DFT results

- C in Pt at 700 K: r2SCAN meta-GGA segregation energy at the most favourable site -0.978 eV, lattice volume expansion per solute atom 11.180 Å^3
- Zr2Ni(110)/TiS3(10-1): r2SCAN+rVV10 (remark: this method failed a lab check: work of separation) work of interfacial separation 4.23 J m⁻²
- I41/amd TiO2(101) on Cmc21 K2S3(100): r2SCAN+rVV10 work of interfacial separation 0.62 J m⁻², shortest film–substrate distance 2.45 Å, dipole-induced potential shift at the interface -0.12 eV
- AlxGa1−xN (x = 0.8125)/AlxGa1−xN (x = 0.25) heterostructure on a (0001) AlN substrate: HSE06+SOC (remark: this method failed a lab check: barrier for holes) valence band lineup (Al0.8125Ga0.1875N measured from Al0.25Ga0.75N) -0.557 eV
- Ba2MgWO6(110)/KBr(110): r2SCAN+rVV10 work of interfacial separation 0.50 J m⁻², shortest film–substrate distance 2.55 Å, dipole-induced potential shift at the interface 0.88 eV
- In(001)/AsS2(100): r2SCAN+rVV10 (remark: this method failed a lab check: work of separation) work of interfacial separation 0.56 J m⁻²
- V3Rh on top of CdZnTe2(001): r2SCAN meta-GGA areal energy density of the interface 1.35 J m⁻²
- HfH2 on top of c-BN(001): r2SCAN meta-GGA areal energy density of the interface 2.92 J m⁻²